Within SevenNet-0 (machine-learned potential), Ni₄Co₅Rh (P3m1, No. 156) (remark: without LO-TO splitting) is found to have a maximum zone-center phonon frequency (no LO-TO splitting) of 287 cm⁻¹.